Computed values

[LDA (VWN)] PbBi2S2Te2 [R-3m]: calculated direct band gap = 0.253 eV
[PBE+D3(BJ)] SbGaSe2Te [Pm], ε_[100] = +3%, uniaxial: D(E) averaged from about 0.2 eV below to about 0.2 eV above E_F = 0.295 states/eV per atom, strain energy = 3.168 meV/atom, tension-positive uniaxial stress = 1.256 GPa